B2NP (R3m), (11-20)-oriented surface, 10.1 Å thick film by r2SCAN meta-GGA -> average nearest-neighbor distance 1.641 Å, film thickness (nucleus to nucleus) 9.530 Å, min. internuclear distance 1.481 Å
rutile titanium(IV) oxide (P42/mnm), (101)-oriented surface, 9.9 Å thick film by DFT (PBEsol) -> average nearest-neighbor distance 1.836 Å, film thickness (nucleus to nucleus) 8.868 Å, min. internuclear distance 1.810 Å
TaTe4V (P2/m), 2D sheet, thickness 1 layer by PBE+D3(BJ) -> average nearest-neighbor distance 2.726 Å, vertical distance between the top and bottom atoms 3.625 Å, a-axis length 3.598 Å, cell parameter along the b axis 6.266 Å
Al3AsPSb (Cm), (010)-oriented surface, 6.1 Å thick film by DFT (PBEsol) -> average nearest-neighbor distance 2.420 Å, film thickness (nucleus to nucleus) 4.803 Å, min. internuclear distance 2.325 Å
Al3Lu (P63/mmc), (0001)-oriented surface, 9.2 Å thick film by r2SCAN meta-GGA -> average nearest-neighbor distance 2.820 Å, film thickness (nucleus to nucleus) 6.982 Å, min. internuclear distance 2.710 Å
beta-brass (CuZn) (Pm-3m), (110)-oriented surface, 4.2 Å thick film by DFT (PBE) -> average nearest-neighbor distance 2.586 Å, film thickness (nucleus to nucleus) 2.415 Å, min. internuclear distance 2.586 Å
HfN2Nb (P-3m1), (11-20)-oriented surface, 6.0 Å thick film by DFT-LDA -> average nearest-neighbor distance 2.080 Å, film thickness (nucleus to nucleus) 4.515 Å, min. internuclear distance 1.993 Å
ordered HgS0.5Se0.5 (P3m1), (11-20)-oriented surface, 4.3 Å thick film by DFT (PBEsol) -> average nearest-neighbor distance 2.462 Å, film thickness (nucleus to nucleus) 2.712 Å, min. internuclear distance 2.422 Å